compound; symmetry; case; theory; remark; result
gas-phase oxidative addition NbHCp2 + HCl → NbH2Cp2Cl; -; -; collision theory for hard spheres 5 Å across; "not checked against measurements; no saddle was found, and the real rate may be far lower; needs a change of spin, so may be far slower; may be far slower at low pressure"; "log10 k (upper bound, k in cm³ molecule⁻¹ s⁻¹, singlet path, high-pressure limit, 100 °C) -9.4; log10 k (upper bound, k in cm³ molecule⁻¹ s⁻¹, singlet path, high-pressure limit, 200 °C) -9.4; log10 k (upper bound, k in cm³ molecule⁻¹ s⁻¹, singlet path, high-pressure limit, 300 °C) -9.3; log10 k (upper bound, k in cm³ molecule⁻¹ s⁻¹, singlet path, high-pressure limit, 400 °C) -9.3"
amorphous In-Ga-O with In:Ga = 1:2; -; "O atom (of a hydroxyl; neighbours Ga at 1.85 Å (which has 4 O), In at 2.35 Å (6 O), In at 2.49 Å (6 O); H at 1.013 Å; 1.01 Å from the defect) at interstitial H (charge +1; as a hydroxyl; nearest metals Ga at 2.4 Å, In at 2.8 Å, Ga at 2.8 Å, In at 3.0 Å and Ga at 3.1 Å)"; HSE06 ΔSCF on r2SCAN geometries; "a learned potential made the glass; without the cell's charged background, about 0.2 eV higher per unit of positive charge"; XPS chemical shift ΔEb of the O 1s level relative to its mean in the defect-free film 1.23 eV
orthorhombic (Pca2_1) HfO2(111) ferroelectric capacitor with Ru(0001) electrodes at zero bias; -; 6 cation planes thick, hcp Ru strained to fit the film, abrupt single-domain model, polarization counted from cubic fluorite, with 1 O removed for each outermost cation at its top interface, polarized away from the top interface; LDA on r2SCAN+rVV10 geometries; the same calculation in HSE06 missed its lab check; "conduction-band offset from the electrode Fermi level (P away from the interface) 1.55 eV; electron SBH at the interface on the head side of the polarization vector 1.92 eV; hole injection barrier at the electrode from which the polarization points away 2.75 eV; hole Schottky barrier height with polarization pointing toward the interface 2.38 eV"
PF3* on Si-terminated Mo5Si3(110); -; -; rev-vdW-DF2; this method missed its lab check; "adsorption energy, with more negative values meaning stronger binding -1.23 eV; reaction energy to form it from the gases HF, PH3 and H2 -2.63 eV"
amorphous Ga-Zn-O with Ga:Zn = 5:1; -; 102 O atoms, defect-free, quenched sample 3; r²SCAN; "not checked against measurements; a learned potential made the glass"; "mean O 1s core-level binding-energy shift in the initial-state approximation for the 3 sites bonded to 2 Ga, with respect to the mean of all O sites -0.47 eV; mean initial-state 1s binding energy of the 32 O atoms bound to 2 Ga and 1 Zn minus that of all O atoms -0.11 eV; mean initial-state 1s binding energy of the 5 O atoms bound to 2 Ga and 2 Zn minus that of all O atoms -0.09 eV; mean O 1s core-level binding-energy shift in the initial-state approximation for the 50 sites bonded to 3 Ga, with respect to the mean of all O sites 0.11 eV; mean initial-state 1s binding energy of the 8 O atoms bound to 3 Ga and 1 Zn minus that of all O atoms 0.19 eV"
Rh(100) with adsorbed CHCHCHC; -; -; optB88-vdW//rev-vdW-DF2; the same calculation in rev-vdW-DF2 missed its lab check; formation energy referenced to gas-phase CH4 and H2 3.56 eV
hydroxyl-covered β-Ga2O3(010) slab with 5.8 terminal and 5.8 bridging OH per nm² of surface; -; "Ga atom (in CH2Ga; bonded to C, and to 3 O of the surface) of the adsorbed product of the step O-GaMe2* → O-Ga(CH2)* + CH4 (earlier: GaMe3 binds at O-H and loses Me as CH4), coverage 0.73 per nm²"; PBEsol ΔSCF on r2SCAN+rVV10 geometries; "its lab check passed, but had no case like this; its calibration, in a metal, may not carry over; the product may have lower forms"; EB(Ga 2p3/2) (adsorbate-free surface E_vac = 0, calibrated to one experimental line) 1122.65 eV
the reactant complex of the gas-phase ligand exchange RhCl3 + Al(N(CH3)2)3 → Rh(N(CH3)2)Cl2 + Al(N(CH3)2)2Cl; -; singlet; ωB97M-V//ωB97X-D3(BJ); "not checked against measurements; a ground state's spin is unsure"; enthalpy relative to the separated reactants at 298 K -142.0 kJ/mol
subsurface O migration toward the (10-10) surface of Ru; -; the most weakly bound atom of an adsorbed layer of 10.1 O atoms/nm² (7 per cell), with the others left on the surface, from its most stable site 2.15 to 4.3 Å deep to that up to 2.15 Å deep; BEEF-vdW on rescaled rev-vdW-DF2 geometries; "not checked against measurements; metastable, as a structure with another adatom moved lies lower; the saddle leads to a state with another adatom moved; not the effective barrier, as the route passes a lower minimum that would trap the atom"; saddle-point energy relative to the initial site, ZPE not included 1.30 eV
Re diffusion along the Σ5(310)[001] symmetric tilt GB in bcc Mo; -; -; RPBE; the same calculation in r2SCAN missed its lab check; "Q ∥ [001] (incl. any defect formation) 2.48 eV; Q ∥ [1-30] (incl. any defect formation) 2.58 eV; change in diffusion activation energy from bulk to boundary (direction of lowest activation energy) -1.57 eV; activation energy in the easiest direction minus the bulk value, plus the segregation energy -1.73 eV"
silanol-terminated SiO2 (α-cristobalite, (101) face) with 4.9 single ≡Si–OH sites per nm²; -; "surface O atom (bonded to Si, and to Zr of the adsorbate; 0.4 Å below the adsorbate-free surface's top heavy atom) beside the adsorbed product of the step O-Zr(NEtMe)3* + O3 → O-Zr(NEtMe)2(NMeCHMe-OOOH)* (earlier: Zr(NEtMe)4 binds at O-H and loses NEtMe as HNEtMe), coverage 0.61 per nm²"; r2SCAN on r2SCAN+rVV10 geometries; the product may have lower forms; "ground-state partial charge on O from Bader analysis -1.50 e; Bader atomic charge q(O) in the core-hole final state, hole charge counted -0.86 e"
InGaZnO4 (amorphous, 6.9 surface OH per nm²); -; "surface O atom (bonded to 2 Ga, and to Sn of the adsorbate; 1.6 Å below the adsorbate-free surface's top heavy atom) beside the adsorbed product of the step O-SnBr3* + H2O → O-SnBr2(OH)* + HBr (earlier: SnBr4 binds at O-H and loses Br as HBr), coverage 0.86 per nm²"; r2SCAN on r2SCAN+rVV10 geometries; "one small patch, and a learned potential made the glass; the surface is metastable, as it has a lower form; the product may have lower forms"; "ground-state partial charge on O from Bader analysis -1.29 e; Bader atomic charge q(O) in the core-hole final state, hole charge counted -0.79 e"
amorphous Ga-Zn-O with Ga:Zn = 2:1; -; Ga atom (bonded to 4 O at 1.79 to 1.90 Å), defect-free, quenched sample 4; HSE06 on r2SCAN geometries; "such values missed their lab check; a learned potential made the glass"; C_Q(⁷¹Ga) -24.4 MHz
the gas-phase ligand exchange Ni(tmeda)Cl2 + SiH(CH3)3 → NiH(tmeda)Cl + SiCl(CH3)3; -; tmeda: tetramethylethylenediamine; r2SCAN-D4//ωB97X-D3(BJ); not checked against measurements; activation enthalpy at 298 K relative to the separated reactants on the triplet surface 72.3 kJ/mol
H interstitial near the Si(001) interface with HfO2; -; 7.9 Å into the Si from interface 2, the lower (001) face of Si against HfO2, bonded to 2 Si at charge +1, bonded to 1 Si at charge -1, Fermi level at the VBM of Si, against H2 molecules; HISS; "one site in one model; not checked against measurements"; "ΔEf, charge state +1 0.65 eV; ΔEf, charge state 0 1.79 eV"
orthorhombic hafnium(IV) oxide (HfO2); Pca21; zirconium-on-hafnium substitution next to the oxygen self-interstitial, charge +1, spin 1/2, about C1 symmetry, nucleus: Hf with 7 O at 2.03 to 2.25 Å, 4.56 Å from the atom with the most spin; HSE; "this charge is never the stable one; the electron may be partly the host's own"; "spin density integrated over the atom's Voronoi cell 0.002 electrons; integrated d spin density inside the atomic PAW sphere 0.001 electrons"
amorphous In-Ga-Zn oxide (In:Ga:Zn = 2:1:1); -; "In atom (neighbours O at 2.06, 2.09, 2.14, 2.16 and 2.40 Å; nearest metal Zn at 3.26 Å; 3.02 Å from the defect) at interstitial H (charge +1; as a hydroxyl; nearest metals Zn at 2.6 Å, In at 2.7 Å, In at 3.0 Å, In at 3.0 Å and In at 3.0 Å)"; LAK ΔSCF on r2SCAN geometries; "not checked against measurements; a learned potential made the glass; includes a lasting rearrangement of the glass; without the cell's charged background, about 0.2 eV higher per unit of positive charge"; XPS chemical shift ΔEb of the In 3d level relative to its mean in the defect-free film 0.08 eV
Ni interstitial in a-Y2O3; -; charge -1, Fermi level at mid-gap, mean over cells' lowest sites; r²SCAN; "not checked against measurements; a learned potential made the glass; charge or spin leaves the guest in some cells; the glass settled further in some cells"; "solution energy with respect to elemental bulk Ni 2.94 eV; E_sol (ref. free Ni atom) -1.65 eV"
cubic ruthenium monoaluminide (RuAl); Pm-3m; vacancy-mediated migration of palladium, starting from Pd on Al's site and a vacancy of Al, whose lowest pair has Pd moved to Ru's site; r²SCAN; "not checked against measurements; a structure wasn't relaxed in its final electronic state; a lower, disordered structure isn't counted; an upper bound; activation energies built on it missed their lab check"; "migration barrier in all three dimensions 3.35 eV; energy of the highest solute–vacancy exchange transition state above the lowest-energy solute–vacancy pair 1.26 eV"
aqueous conversion of [Fe(C4H5NO4)(H2O)3]⁺ (distorted octahedral, sextet, ligand bound by 1 amine N and 2 carboxyl O) to [Fe(C4H6NO4)(OH)(H2O)2]⁺ (octahedral, sextet, ligand bound by 1 amine N and 2 carboxyl O, protonated at carboxyl O); -; "balanced by liquid water; ligand, in any protonation state: iminodiacetate"; r2SCAN-D4/SMD//B3LYP-D4 with no outer waters; not checked against measurements; ΔG° at 25 °C 20.6 kJ/mol
BaTiO3 perovskite with 2 In on Ti sites and 1 oxygen vacancy per 8 f.u.; -; lowest arrangement found, stress-free, space group P1, pseudocubic axes a ≤ b ≤ c, single domain at 0 K and fixed strain; LDA; "the same calculation in r2SCAN+rVV10 missed its lab check; the cell is polar, so this may be a frozen ferroelectric's response"; "mean static relative permittivity 38.3; static dielectric constant along a 37.4; b-axis static k value 37.2; zero-frequency relative permittivity for E ∥ c 40.1"
Pca2₁ HfO2 with 12.5% Gd on cation sites, compensated by vacancies on 3.12% of O sites; -; (111) film at 0% biaxial strain, one quasi-random Hf28Gd4O62 cell, uniform polarization reversal with oxygen crossing the cation planes, through Pbcm; r²SCAN; "the same calculation in r2SCAN+rVV10 missed its lab check; real films switch at far lower fields"; "forward intrinsic coercive field (maximum-slope estimate from the switching path) 23.6 MV/cm; intrinsic Ec from the steepest slope of the path (backward) 30.6 MV/cm"
gas-phase oxidative addition Ir(C2H4)Cp + Cl2 → Ir(C2H4)CpCl2; -; -; r2SCAN-D4 on a saddle from the learned potential OrbMol-v2; "not checked against measurements; DFT didn't confirm this saddle"; singlet transition-state energy without ZPE relative to the free reactants -161.0 kJ/mol
reaction SiH2I2* → SiHI2* + H* on Si-terminated tetragonal MoSi2(112) precovered with 3.6 (Cp) per nm²; -; 1.65 nm² cell; r2SCAN+rVV10//rev-vdW-DF2; "the same calculation in rev-vdW-DF2 missed its lab check on clean surfaces' barriers; the layer rearranges into a higher form than its reference, and a lower one may exist; the search may have missed a lower arrangement of the layer; the barrier may be too low, as DFT didn't follow the whole path"; "activation barrier relative to the adsorbed reactant 1.47 eV; reverse barrier referenced to the products adsorbed separately 1.36 eV; ETS − E(gas-phase reactant) 1.04 eV"
F-43m phase of BP with Be-for-B substitution at 3.12% of the B positions (doping level 1.3×10²¹ cm⁻³); -; periodic array of neutral dopants, at the undoped r2SCAN lattice, no spin-orbit coupling; TASK on r2SCAN geometries; not checked against measurements; rms hole–impurity matrix element times supercell volume at momentum transfer 0.69 Å⁻¹, 0.43 eV from the band edge 62 eV Å³
non-crystalline In–Ga–Zn oxide with [In]:[Ga]:[Zn] = 1:3:6; -; "O atom (bonded to 2 Ga and 2 Zn; 3.68 Å from the defect) at interstitial H (charge +1; as a hydroxyl; nearest metals Zn at 2.3 Å, Zn at 2.4 Å, Ga at 2.5 Å, Zn at 2.6 Å and Ga at 2.7 Å)"; LAK on r2SCAN geometries; "such values missed their lab check; a learned potential made the glass"; ¹⁷O quadrupole coupling constant (C_Q) -3.55 MHz
rock-salt zirconium(III) nitride; Fm-3m; indium-on-zirconium substitution next to a zirconium-site vacancy, in the lowest form on its migration path; r²SCAN; "a rival form or path lies close; not checked against measurements"; "lowest principal elastic dipole moment (positive sign: defect expands the lattice) -3.6 eV; P2, elastic dipole tensor eigenvalue with P1 ≤ P2 ≤ P3 (positive for expansion) -2.0 eV; largest principal value of the elastic dipole tensor (positive for lattice expansion) -2.0 eV"
bare monoclinic ZrO2(-111); -; ligand transfer O* + COF2 → O-COF* + F*, which hands F to a top Zr atom (originally bonded to 6 O), 1.33 nm² cell; r2SCAN+rVV10; the ligand ends on another atom; difference in zero-point vibrational energy between the product and the separated reactants 0.05 eV
rutile tin(IV) oxide; P42/mnm; cadmium-on-tin substitution, charge 0, spin 1, about D2h symmetry, nucleus: Sn with 6 O at 2.06 Å, 7.07 Å from the atom with the most spin, mean of 2 alike; DD-PBE0 on HSE06 geometries; the isotropic part lacks core polarization; "a_iso(¹¹⁹Sn) 24.1 MHz; ¹¹⁹Sn dipolar hyperfine coupling T (A∥ = a_iso + 2T) -1.64 MHz"
interstitial H near the interface of amorphous Al2O3 on amorphous InGa3Zn2O8; -; 5.5 Å into the amorphous InGa3Zn2O8 from interface 2, bonded to 1 O at charge +1, bonded to 2 Ga at charge -1, Fermi level at the VBM of amorphous InGa3Zn2O8, against H2 molecules; HISS; "one site in one model; its depth differs with its charge; not checked against measurements"; "ΔEf, charge state +1 -4.01 eV; ΔEf, charge state -1 4.48 eV"
Si(OH)3–GeH3 + H3O⁺(aq) (Si–Ge acid hydrolysis, SiGe cluster model); -; 3 further explicit waters, etchant at 1 mol/L, associative path; LC-ωPBE-D3(BJ)/SMD//B3LYP-D4; "this method missed its lab check; probably too high, as the hydronium must stay beside the bond"; "Gibbs free energy of the reactant complex relative to the separated reactants at 25 °C 30.6 kJ/mol; G_rel of the 1st TS (forming Si–O bond, 25 °C, zero at separated reactants) 84.4 kJ/mol; ΔG for forming the first intermediate, an adduct, from the separate reactants at 25 °C 82.5 kJ/mol; G_rel of transition state 2 (H transfer and Si–Ge bond rupture, 25 °C, zero at the isolated reactants) 141.4 kJ/mol; ΔG of the second intermediate vs. separated reactants (bond broken, new group bound to the center, 25 °C) 127.9 kJ/mol; relative Gibbs energy of the post-reaction complex (25 °C, separated reactants as zero) -43.4 kJ/mol"
the gas-phase oxidative addition Ru(C2H5)Cp(CO) + PH3 → RuH(C2H5)(PH2)Cp(CO); -; -; ωB97M-V//ωB97X-D3(BJ); this method missed its lab check on activation energies; activation enthalpy at 298 K relative to the separated reactants on the singlet surface 5.3 kJ/mol